DFT results

formula & symmetry & system & theory & remark & result \\
\hline
isolated Zn adatom on single-layer hexagonal BN & - & - & HSE06+D3(BJ)//r2SCAN+rVV10 & the same calculation in r2SCAN+rVV10 missed its lab check on metal adatoms & adatom adsorption energy E_ads (gas-phase atom as zero, negative if bound) -0.227 eV \\
β-Si3N4(0001) slab with 6.0 NH2 and 6.0 NH surface sites per nm² & - & reaction N-H* + N-InMe2* → (N)2InMe* + CH4 (later ligand exchange; following N-H* + InMe3 → N-InMe2* + CH4; the grafted In is bonded to one N and two NH2 of the surface), simulation box cross-sectional area: 1.50 nm2 & r2SCAN+rVV10 & - & TS bond length of the new H-C bond 1.43 Å; saddle-point distance R(N···H) of the bond broken in the reaction 1.32 Å; saddle-point distance R(In···C) of the bond broken in the reaction 2.54 Å; lower limit of the transition-state imaginary vibrational frequency 1406 cm⁻¹ \\
cristobalite-like GeSe2 & I-42d & Mn on Ge's site & r2SCAN+rVV10 & - & closest manganese–selenium distance, charge state +1 2.30 Å; manganese displacement from the lattice site in the +1 charge state 0.02 Å; closest manganese–selenium distance, charge state 0 2.35 Å; manganese displacement from the lattice site in the 0 charge state 0.18 Å; closest manganese–selenium distance, charge state -1 2.40 Å; manganese displacement from the lattice site in the -1 charge state 0.03 Å \\
the reaction SiH3Cl* → SiH2Cl* + H* on Si-terminated MnP-type RhSi(011) (axes b < a < c) precovered with 12.6 Si per nm² & - & 1.58 nm² cell & harmonic transition-state theory on rev-vdW-DF2 & this method missed its lab check on clean surfaces' barriers; the search may have missed a lower arrangement of the layer & decadic logarithm of the forward rate coefficient in s⁻¹ at 200 °C 8.1; decadic logarithm of the forward rate coefficient in s⁻¹ at 300 °C 8.7; decadic logarithm of the forward rate coefficient in s⁻¹ at 400 °C 9.1; 300 °C reverse rate constant per site at unit coverages, log10(k/s⁻¹) 2.9; log10 of the reactive sticking probability at 300 °C -3.5 \\